formula; symmetry; case; theory; remark; result
Mo3Ru3Ga2; R3m; +3% biaxial strain in the (0001) plane, other dimensions held; mBEEF; -; DOS within ~0.2 eV of EF 0.288 states/eV per atom
Nb1 Pt1 S6 Sn1; P3m1; [1-100]–[11-20] shear strain: +1.12%; r2SCAN+rVV10; -; "DOS within ~0.2 eV of EF 0.257 states/eV per atom; strain energy Es 0.482 meV atom⁻¹; stress in shear 0.680 GPa"
Mn2FePb3; Cmmm; -; r²SCAN; -; "DOS within ~0.2 eV of EF 0.435 states/eV per atom; spin polarization near the Fermi level -2.03 %; maximum spin magnetic moment on a single atom 3.919 Bohr magnetons"
Ag4 Cu1 In5; P3m1; -; OFR2; -; DOS within ~0.2 eV of EF 0.349 states/eV per atom
ordered Zn4Al0.5Ga0.5; C2/m; ε_biax = -1.5% in the (001) plane; WC; -; DOS within ~0.2 eV of EF 0.301 states/eV per atom
Mo1 N3 V1 Zr1; I4mm; -; r²SCAN; doubtful: a missing or small moment may come from starting with too little spin, or none; DOS within ~0.2 eV of EF 0.419 states/eV per atom
Ag2 Au4 Bi3; C2/m; using the Au4Ag2In3 cell parameters; rVV10; -; DOS within ~0.2 eV of EF 0.361 states/eV per atom
Ga1 Pd1 Pt2 Sc4; R-3m; +1.5% uniaxial deformation along [0001], cell otherwise fixed; HSE06; -; "DOS within ~0.2 eV of EF 0.471 states/eV per atom; strain energy Es 2.514 meV atom⁻¹; uniaxial normal stress (compression negative) 2.825 GPa"
Hf3 Ru4 Zn1; R-3m; ε_biax = +1% in the (0001) plane; HSE06; -; "DOS within ~0.2 eV of EF 0.355 states/eV per atom; strain energy Es 3.427 meV atom⁻¹; average in-plane normal stress (+ tensile, − compressive) 3.570 GPa"
TiCu2Al4; R-3m; -; r²SCAN; -; DOS within ~0.2 eV of EF 0.295 states/eV per atom
B2 Mn4 Ta1 Ti1; Amm2; -; SOGGA; -; "DOS within ~0.2 eV of EF 0.869 states/eV per atom; spin polarization near the Fermi level -11.12 %; maximum spin magnetic moment on a single atom 0.304 Bohr magnetons"
C2 Mo2 Ta1; R-3m; -; r2SCAN+rVV10; -; DOS within ~0.2 eV of EF 0.452 states/eV per atom